Calculated properties

Calculations on an O atom (in NO; bonded to N) of reacted FNO (split into F (on Cu) and NO (on Cu)) on adsorbate-free Cu (111) facet (at a coverage of 1.14/nm²) with PBEsol ΔSCF on r2SCAN+rVV10 geometries (remark: its lab check passed, but had no case like this; other products may be lower) yield an O 1s binding energy (referenced to the Fermi level, calibrated to one measured line) of 530.76 eV.

Calculations on a surface Hf atom (bonded to 6 O, and to F of the adsorbate; 1.9 Å below the adsorbate-free surface's top heavy atom) beside intact adsorbed HF on hydroxylated (-111) surface of monoclinic HfO2 with 2.3 terminal and 2.3 bridging OH groups per nm² (at a coverage of 0.76/nm²) with r2SCAN ΔSCF on r2SCAN+rVV10 geometries (remark: its lab check passed, but had no case like this; its calibration, in a metal, may not carry over; at best metastable, as a reacted form is lower; less sure for a transition metal in a compound) yield an E_B(Hf 4f7/2) (adsorbate-free surface E_vac = 0, calibrated to one experimental line) of 21.63 eV.

With CCSD(T)//ωB97X-D3(BJ), we obtain for the gas-phase dissociative ionization e⁻ + ReO(OMe) → ReO + OCH3⁺ (rearranged) + 2 e⁻ (remark: not checked against measurements; some of this molecule's thresholds have a large triples correction; a ground state's spin is unsure; lacks the spin-orbit correction) a 0 K thermochemical limit for the reaction of 11.77 eV.

With rev-vdW-DF2//r2SCAN+rVV10, we obtain for acetic acid adsorbed on α-cristobalite SiO2(101) with 4.9 single silanols per nm² (coverage 0.61 per nm², intact) (remark: the same calculation in r2SCAN+rVV10 missed its lab check) an E_ads (negative for stable adsorption) of -0.85 eV.